Calculated properties

r2SCAN meta-GGA gives the (010) surface plane of Al2B2N3As (Cm) (4.0 Å thick film) (remark: doubtful: a label or description may not fit the structure that was computed) an electron affinity of 3.39 eV. rVV10 gives a two-dimensional (2D) nanosheet of ordered PtSe1.4Te0.6 (Cm) (thickness 1 layer) (remark: doubtful) an electron affinity of 4.75 eV. r2SCAN meta-GGA gives the (010) surface plane of Zn2Cd2MgS5 (Imm2) (7.9 Å thick film) an electron affinity of 3.78 eV. BEEF-vdW gives the (010) surface plane of ZnCd4S3Se2 (Cm) (8.2 Å thick film) an electron affinity of 4.45 eV. HSE06 hybrid DFT gives the (11-20) surface of CsLaTe2 (R-3m) (9.4 Å film) an electron affinity of 2.30 eV. DFT (PBEsol) predicts that the (100) surface plane of AgRb2PS4 (P-1) (11.5 Å thick film) has an electron affinity of 1.93 eV. DFT (PBEsol) gives the (110) surface of K3NbSe2Te2 (Fmm2) (16.2 Å film) an electron affinity of 3.78 eV. HSE06@PBE predicts that the (100) surface plane of TeSe5 (C2) (10.5 Å thick film) has an electron affinity of 4.75 eV. DFT (PBEsol) gives the (001) surface plane of BiPtSb (P2_13) (6.6 Å thick film) an electron affinity of 4.38 eV. MS-B86bl gives a two-dimensional (2D) nanosheet of SnZrS2Se2 (Pmn2_1) (thickness 1 layer) an electron affinity of 5.81 eV. mBEEF gives the (11-20) surface plane of ZnCdBeTe3 (P3m1) (4.3 Å thick film) an electron affinity of 3.17 eV. DFT-LDA gives the (11-20) surface of InGaNAs (R3m) (9.3 Å film) an electron affinity of 4.60 eV.